Simulation summary

r2SCAN+D3(BJ) run on SnV2S2Se4 (C2/m) finished: average volume per atom = 20.6 Å³ per atom